DFT results

## Bi2Te4Tl (R-3m)
r2SCAN+rVV10 results
bulk modulus: 34 GPa

## CNTa4 (P-3m1)
r2SCAN meta-GGA results
bulk modulus: 281 GPa

## BIr6Nb2 (Fm-3m)
r2SCAN meta-GGA results
bulk modulus: 323 GPa

## CsLaMgTe3 (Cmcm)
r2SCAN+rVV10 results
bulk modulus: 19 GPa

## Hf3Ta2Ge3 (P63/mcm)
DFT (PBEsol) results
bulk modulus: 164 GPa

## Ba2CuZr3F20 (P1)
r2SCAN meta-GGA results
bulk modulus: 41 GPa

## Hf3ScZr2 (P-62m)
r2SCAN meta-GGA results
bulk modulus: 96 GPa

## YTa3N6 (Pmc21)
r2SCAN meta-GGA results
bulk modulus: 277 GPa

## Fe7Co24As (Pm-3m)
r2SCAN meta-GGA results
bulk modulus: 200 GPa

## B4MoTi3W2 (Amm2)
r2SCAN meta-GGA results
bulk modulus: 265 GPa

## BiCaS4Y (P2/m)
r2SCAN+rVV10 results
bulk modulus: 52 GPa

## AlGd3O6 (Cmc2_1)
r2SCAN+rVV10 results
bulk modulus: 152 GPa

## AlDyMn (Imma)
r2SCAN meta-GGA results
bulk modulus: 71 GPa

## Hf2N3Y (P6_3mc)
r2SCAN meta-GGA results
bulk modulus: 237 GPa

## Sr2FeO3 (Immm)
r2SCAN meta-GGA results
bulk modulus: 105 GPa

## B19 NbPt
DFT (PBEsol) results
bulk modulus: 254 GPa

## MoN2Sr (P6_3/mmc)
r2SCAN meta-GGA results
bulk modulus: 213 GPa

## Cl2F2Ge (C2/c)
r2SCAN+rVV10 results
bulk modulus: 8 GPa

## GaN3Ti4 (P6_3/mmc)
DFT (PBEsol) results
bulk modulus: 218 GPa

## AsTbTe (Pnma)
r2SCAN meta-GGA results
bulk modulus: 63 GPa

## F6GeNi (R-3)
r2SCAN+U results
bulk modulus: 41 GPa

## Mg2Mn3O8 (P6_3mc)
r2SCAN+U results
bulk modulus: 158 GPa

## Hf2SiAsTe2 (P-4m2)
r2SCAN+D4 results
bulk modulus: 46 GPa

## Cu5FeO8 (P-1)
r2SCAN+U results
bulk modulus: 121 GPa